Computed values

crystal, case, functional, remark, "Hf 4f7/2 core-level binding energy (CLBE, from the surface's pre-adsorption vacuum level, aligned to one measured peak) [eV]"
clean (-111) face of HfO2 in the monoclinic phase, "surface Hf atom (bonded to 5 O, and to O of the adsorbate; 1.1 Å below the adsorbate-free surface's top heavy atom) beside intact adsorbed CF3COOH, adsorbate coverage of 0.76 per nm²", r2SCAN ΔSCF on r2SCAN+rVV10 geometries, "its lab check passed, but had no case like this; its calibration, in a metal, may not carry over; at best metastable, as a reacted form is lower; a bond of the surface opens; less sure for a transition metal in a compound", 21.53